* Mo3S4Se2 (Cm), at 6 GPa: GFN1-xTB (tight binding) reciprocal of the direction-averaged inverse hole effective mass 0.781 mₑ
* C₁₆H₁₂N₈Se₂ (P-1), under an applied pressure of 4.5 GPa: DFT (LDA) reciprocal of the direction-averaged inverse hole effective mass 2.293 mₑ